crystal; symmetry; system; theory; remark; log10 of the solubility in Cl atoms per host atom (100 °C); log10 of the solubility in Cl atoms per host atom (400 °C); log10 of the solubility in Cl atoms per host atom (800 °C)
hexagonal Ru (elemental ruthenium); #194; Cl interstitial defect (Cl_i), HCl and H2 partial pressures of 1 bar each, compound formation neglected; PBEsol on rescaled r2SCAN geometries; "not checked against measurements; the small cell strains the interstitial, raising its energy"; -108.0; -62.4; -41.1
cubic CoAl (cobalt monoaluminide); #221; Cl interstitial defect (Cl_i), HCl and H2 partial pressures of 1 bar each, compound formation neglected; PBEsol on rescaled r2SCAN geometries; "not checked against measurements; run without spin, though r2SCAN would give the crystal moments; the small cell strains the interstitial, raising its energy"; -108.4; -62.2; -40.7
orthorhombic TiSi2 (titanium disilicide); #70; Cl interstitial defect (Cl_i), Cl_Si plus the kicked-out Si atom, p_Cl2 = 1 bar, competing compounds not considered; PBEsol on rescaled r2SCAN geometries; not checked against measurements; -52.6; -31.2; -21.2
cubic Ta (elemental tantalum); #229; vacancy-trapped chlorine, equilibrium vacancies, 1 bar HCl + 1 bar H2, compound formation excluded; RPBE on rescaled r2SCAN geometries; not checked against measurements; -42.2; -25.2; -17.2